Calculated properties

Ru2CoPt4Cu (P4/mmm), -1% (001) biaxial strain | DFT-r2SCAN (remark: doubtful) | orbital moment of the most magnetic element: 0.077 μB | energy relative to the unstrained cell: 2.515 meV/atom | mean in-plane stress, positive in tension: -2.795 GPa
CaFe2Si2 (I4/mmm), -1% uniaxial strain along [001] | DFT-r2SCAN (remark: doubtful) | orbital moment of the most magnetic element: 0.055 μB | energy relative to the unstrained cell: 0.712 meV/atom | uniaxial stress, positive in tension: -1.538 GPa
Rh3Co (Pm-3m) | DFT-PBEsol | orbital moment of the most magnetic element: 0.084 μB
CoV (Pm-3m), +1% [110] uniaxial strain, lateral dimensions fixed | DFT-PBEsol | orbital moment of the most magnetic element: 0.038 μB | energy relative to the unstrained cell: 1.062 meV/atom | uniaxial stress, positive in tension: 3.256 GPa
CoPd2 (Immm), +0.75% biaxial strain in the (001) plane | DFT-PBEsol | orbital moment of the most magnetic element: 0.101 μB | energy relative to the unstrained cell: 1.531 meV/atom | mean in-plane stress, positive in tension: 2.453 GPa
YCrRh6 (P4/mmm), on the lattice of YCrPt6 | DFT-r2SCAN (remark: doubtful) | orbital moment of the most magnetic element: 0.003 μB
CoMn (P3m1) | DFT-PBEsol | orbital moment of the most magnetic element: 0.042 μB
TiMnCoPt (Pmmm) | DFT-r2SCAN (remark: doubtful: it relaxed to a cell whose proportions differ from the given one's by over 8%) | orbital moment of the most magnetic element: 0.017 μB | Poisson's ratio (Hill average): 0.319 | longitudinal speed of sound in a polycrystal: 4.838 km/s | transverse speed of sound in a polycrystal: 2.494 km/s | elastic Debye temperature: 345.8 K